Computed values

intermetallic MnCoRhSn (space group #47)
functional: MACE-MPA-0 (machine-learned potential)
ΔE<sub>f</sub>: -0.19 eV atom⁻¹

Na3SrCa2AsSb2 (space group Amm2)
functional: GGA-PBEsol
polycrystalline longitudinal sound velocity: 4.308 km/s
transverse elastic wave velocity in the polycrystal: 2.610 km/s
Debye temperature from elastic constants: 283.9 K

intermetallic CaZn<sub>2</sub>Al<sub>2</sub> (space group #129)
functional: r²SCAN
density ρ: 3.887 g/cm3
avg. NN distance r<sub>NN</sub>: 2.669 angstrom
unit cell dimension a: 4.159 angstrom
lattice constant c: 11.11 angstrom
Zn-site bond distance averaged over the first neighbor shell: 2.571 angstrom

intermetallic FePt<sub>2</sub> (space group #71)
functional: SCAN
calculated band gap: 0.00 eV

RbSr<sub>2</sub>O<sub>6</sub>I (space group #148)
functional: r²SCAN
average high-frequency dielectric constant: 3.043
long-wavelength index of refraction (isotropic average): 1.744
optical birefringence (extraordinary minus ordinary): 0.013

beta-Ti3Au (space group Pm-3n)
functional: PBEsol+DMFT
largest local d moment surviving at long times in the paramagnet: 0.208 μB
largest unscreened (instantaneous) d-shell local moment: 1.666 μB
QP mass enhancement: 1.228

Hg3In3As2PSe3 (space group Cm), +4.5% biaxial strain in the (010) plane
functional: r²SCAN
remark: without LO-TO splitting
highest phonon wavenumber at q = 0 (without LO–TO splitting): 297 cm⁻¹

Sc3Pd2Mg (space group P4/mmm)
functional: GGA-PBEsol
remark: without LO-TO splitting
highest phonon wavenumber at q = 0 (without LO–TO splitting): 284 cm⁻¹

In<sub>2</sub>S<sub>2</sub>Te (space group #9)
functional: HSE
ΔE<sub>f</sub>: -0.57 eV atom⁻¹

Ag<sub>2</sub>SnGeTe<sub>4</sub> (space group #42)
functional: r²SCAN
unit cell dimension a: 8.610 angstrom
b lattice parameter: 10.25 angstrom
lattice constant c: 11.82 angstrom
density ρ: 5.840 g/cm3
avg. NN distance r<sub>NN</sub>: 2.712 angstrom

K<sub>2</sub>CdSnS<sub>4</sub> (potassium cadmium tin sulfide) (space group #5)
functional: r²SCAN
unit cell dimension a: 9.609 angstrom
b lattice parameter: 8.916 angstrom
lattice constant c: 7.185 angstrom
density ρ: 3.168 g/cm3
avg. NN distance r<sub>NN</sub>: 2.612 angstrom
β angle of the conventional unit cell: 131.8 degrees
experimental value: K2CdSnS4 (monoclinic): density 3.209 g/cm³ (calculated from lattice parameters, X-ray)

LaZn<sub>5</sub>P (lanthanum zinc phosphide) (space group #123)
functional: BEEF-vdW
mean atomic volume: 21.2 Å³ per atom

K<sub>2</sub>HOCl (space group #11), +2% uniaxial strain along [001]
functional: GGA-PBEsol
lowest zone-centre optic mode frequency (negative when imaginary): 55.85 cm⁻¹
average high-frequency dielectric constant: 2.422
long-wavelength index of refraction (isotropic average): 1.556

CeZrPd2Sb2 (space group C2/m), -3% uniaxial strain along [11-20]
functional: GGA-PBEsol
largest Pd–ligand distance in the first coordination shell: 2.972 angstrom
mean ε<sub>trans</sub>: 1.239 %

TiPtS<sub>2</sub>Se<sub>2</sub> (space group #164)
functional: r2SCAN+D3(BJ)
ΔE<sub>f</sub>: -0.91 eV atom⁻¹

CoO (cobalt monoxide) (space group #160)
functional: LDA
D(E) averaged from about 0.4 eV below to about 0.4 eV above E<sub>F</sub>: 1.050 states/eV per atom
largest on-site spin moment: 1.764 μB
experimental value: CoO (Fm-3m): ordered moment 3.8 μB (for Co, bulk)